With r2SCAN, we obtain for CaMoNiP₂ [I4̄m2, tetragonal] (remark: metallic, and in good metals electrons carry most of the heat) a bulk/shear modulus ratio of 2.22, a vl of 5.07 km s⁻¹, a transverse wave speed cT of 2.69 km s⁻¹, a mean acoustic wave velocity of 3.00 km s⁻¹, a θ_Debye of 347 K and a minimum lattice contribution to the thermal conductivity of 0.87 W m⁻¹ K⁻¹.

Calculations on Y₂S₆O₂₁ [P1̄, triclinic] with HSE06 yield a calculated VBM–CBM gap of 7.39 eV.

With r2SCAN+U shifted to the HSE06 gap, we obtain for Co₂InSnO₆ [R3, rhombohedral] a real part of the refractive index at 589 nm with the electric field perpendicular to c of 2.31 and a c-axis refractive index at 589 nm of 2.26.

Calculations on Mn3Pd3Pt2 [Cmmm] with r2SCAN (remark: metallic, and in good metals electrons carry most of the heat) yield a bulk/shear modulus ratio of 2.37, a vl of 4.62 km s⁻¹, a transverse wave speed cT of 2.40 km s⁻¹, a mean acoustic wave velocity of 2.69 km s⁻¹, a θ_Debye of 326 K and a minimum lattice contribution to the thermal conductivity of 0.87 W m⁻¹ K⁻¹.